Calculated properties

1. CuK5TeS2 (P4/mmm): r2SCAN+rVV10 shifted to the HSE06 gap long-wavelength limit of the optical refractive index n_∞ 1.77, electronic contribution to the dielectric constant 3.15, n(589 nm) 1.86, birefringence Δn at long wavelengths 0.074, Δn at 589 nm 0.084, E_onset (direct absorption, α = 1/μm) 3.32 eV
2. ReK3TeO8 (R3m): r2SCAN shifted to the HSE06 gap long-wavelength limit of the optical refractive index n_∞ 1.74, electronic contribution to the dielectric constant 3.03, n(589 nm) 1.77, birefringence Δn at long wavelengths 0.010, Δn at 589 nm 0.010, Abbe's number 34
3. SrAsH (P21/m): r2SCAN shifted to the HSE06 gap long-wavelength limit of the optical refractive index n_∞ 2.49, electronic contribution to the dielectric constant 6.21, n(589 nm) 2.90, birefringence Δn at long wavelengths 0.065, Δn at 589 nm 0.190, E_onset (direct absorption, α = 1/μm) 2.25 eV
4. HfCrLiSe4 (P2/m): r2SCAN shifted to the HSE06 gap long-wavelength limit of the optical refractive index n_∞ 2.97, electronic contribution to the dielectric constant 8.83, n(589 nm) 3.87, birefringence Δn at long wavelengths 0.524, Δn at 589 nm 1.215, E_onset (direct absorption, α = 1/μm) 1.58 eV
5. AuRu(SO4)2 (P-1): r2SCAN shifted to the HSE06 gap long-wavelength limit of the optical refractive index n_∞ 1.87, electronic contribution to the dielectric constant 3.50, n(589 nm) 1.94, birefringence Δn at long wavelengths 0.158, Δn at 589 nm 0.221, E_onset (direct absorption, α = 1/μm) 2.72 eV
6. BaCaZnF6 (Imma): r2SCAN shifted to the HSE06 gap long-wavelength limit of the optical refractive index n_∞ 1.50, electronic contribution to the dielectric constant 2.24, n(589 nm) 1.50, birefringence Δn at long wavelengths 0.021, Δn at 589 nm 0.022, Abbe's number 94
7. Pt2TlSe3 (P-3m1): r2SCAN shifted to the HSE06 gap long-wavelength limit of the optical refractive index n_∞ 3.93, electronic contribution to the dielectric constant 15.4, n(589 nm) 4.22, birefringence Δn at long wavelengths 0.148, Δn at 589 nm 1.774, E_onset (direct absorption, α = 1/μm) 1.13 eV
8. VOF (Pnma): r2SCAN+U shifted to the HSE06 gap long-wavelength limit of the optical refractive index n_∞ 2.00, electronic contribution to the dielectric constant 4.01, n(589 nm) 2.06, birefringence Δn at long wavelengths 0.102, Δn at 589 nm 0.117, Abbe's number 23
9. LaH2At (Pmmn): r2SCAN shifted to the HSE06 gap long-wavelength limit of the optical refractive index n_∞ 2.63, electronic contribution to the dielectric constant 6.92, n(589 nm) 2.86, birefringence Δn at long wavelengths 0.085, Δn at 589 nm 0.145, Abbe's number 8.3
10. Be2MgKF8 (P-1): r2SCAN shifted to the HSE06 gap long-wavelength limit of the optical refractive index n_∞ 1.46, electronic contribution to the dielectric constant 2.13, n(589 nm) 1.51, birefringence Δn at long wavelengths 0.277, Δn at 589 nm 0.388, E_onset (direct absorption, α = 1/μm) 3.08 eV
11. Ba2P3 (P21/c): r2SCAN+rVV10 shifted to the HSE06 gap long-wavelength limit of the optical refractive index n_∞ 3.02, electronic contribution to the dielectric constant 9.13, n(589 nm) 3.81, birefringence Δn at long wavelengths 0.186, Δn at 589 nm 0.604, E_onset (direct absorption, α = 1/μm) 1.72 eV
12. MnSiF6·6H2O (P-3): r2SCAN+U+rVV10 shifted to the HSE06 gap long-wavelength limit of the optical refractive index n_∞ 1.38, electronic contribution to the dielectric constant 1.91, n(589 nm) 1.39, birefringence Δn at long wavelengths 0.018, Δn at 589 nm 0.018, Abbe's number 95; vs measured: MnSiF6(H2O)6 (phase not stated): refractive index 1.357 (at 589 nm)
13. Na4VS4 (I-42m): r2SCAN+rVV10 shifted to the HSE06 gap long-wavelength limit of the optical refractive index n_∞ 1.92, electronic contribution to the dielectric constant 3.70, n(589 nm) 2.04, birefringence Δn at long wavelengths 0.026, Δn at 589 nm 0.057, E_onset (direct absorption, α = 1/μm) 2.85 eV
14. PdSe2S4Br2 (P-1): r2SCAN+rVV10 shifted to the HSE06 gap long-wavelength limit of the optical refractive index n_∞ 2.57, electronic contribution to the dielectric constant 6.60, n(589 nm) 2.87, birefringence Δn at long wavelengths 0.549, Δn at 589 nm 0.698, E_onset (direct absorption, α = 1/μm) 2.33 eV
15. AgCu2ZrCl8 (P-1): r2SCAN+rVV10 shifted to the HSE06 gap long-wavelength limit of the optical refractive index n_∞ 2.29, electronic contribution to the dielectric constant 5.25, n(589 nm) 1.94, birefringence Δn at long wavelengths 0.404, Δn at 589 nm 0.237, E_onset (direct absorption, α = 1/μm) 1.04 eV
16. Re6TlSe8Cl3 (P-1): r2SCAN shifted to the HSE06 gap long-wavelength limit of the optical refractive index n_∞ 3.01, electronic contribution to the dielectric constant 9.05, n(589 nm) 3.49, birefringence Δn at long wavelengths 0.102, Δn at 589 nm 0.210, E_onset (direct absorption, α = 1/μm) 2.22 eV
17. Ga2BaSiSe6 (P1): r2SCAN+rVV10 shifted to the HSE06 gap long-wavelength limit of the optical refractive index n_∞ 2.51, electronic contribution to the dielectric constant 6.30, n(589 nm) 2.67, birefringence Δn at long wavelengths 0.076, Δn at 589 nm 0.097, Abbe's number 12
18. SOF2 (P21/c): r2SCAN+rVV10 shifted to the HSE06 gap long-wavelength limit of the optical refractive index n_∞ 1.53, electronic contribution to the dielectric constant 2.36, n(589 nm) 1.55, birefringence Δn at long wavelengths 0.073, Δn at 589 nm 0.076, Abbe's number 57
19. Na2CuInF8 (P-1): r2SCAN shifted to the HSE06 gap long-wavelength limit of the optical refractive index n_∞ 1.58, electronic contribution to the dielectric constant 2.48, n(589 nm) 1.63, birefringence Δn at long wavelengths 0.273, Δn at 589 nm 0.351, Abbe's number 12
20. C8H5BrN2S (P-1): r2SCAN+rVV10 shifted to the HSE06 gap long-wavelength limit of the optical refractive index n_∞ 1.98, electronic contribution to the dielectric constant 3.93, n(589 nm) 2.09, birefringence Δn at long wavelengths 0.709, Δn at 589 nm 0.885, Abbe's number 10
21. C23H28NO3P (P1): r2SCAN+rVV10 shifted to the HSE06 gap long-wavelength limit of the optical refractive index n_∞ 1.71, electronic contribution to the dielectric constant 2.92, n(589 nm) 1.75, birefringence Δn at long wavelengths 0.148, Δn at 589 nm 0.180, Abbe's number 25
22. TlAgCeCl6 (P-31c): r2SCAN+rVV10 shifted to the HSE06 gap long-wavelength limit of the optical refractive index n_∞ 2.02, electronic contribution to the dielectric constant 4.07, n(589 nm) 2.49, birefringence Δn at long wavelengths 0.071, Δn at 589 nm 0.528, E_onset (direct absorption, α = 1/μm) 1.90 eV
23. ordered Rb0.75Li0.25Pb (Cmcm): r2SCAN shifted to the HSE06 gap long-wavelength limit of the optical refractive index n_∞ 3.75, electronic contribution to the dielectric constant 14.0, n(589 nm) 3.64, birefringence Δn at long wavelengths 0.550, Δn at 589 nm 1.166, E_onset (direct absorption, α = 1/μm) 0.86 eV
24. NbCu3Se3S (R3m): r2SCAN shifted to the HSE06 gap long-wavelength limit of the optical refractive index n_∞ 2.66, electronic contribution to the dielectric constant 7.07, n(589 nm) 2.92, birefringence Δn at long wavelengths 0.042, Δn at 589 nm 0.058, E_onset (direct absorption, α = 1/μm) 2.88 eV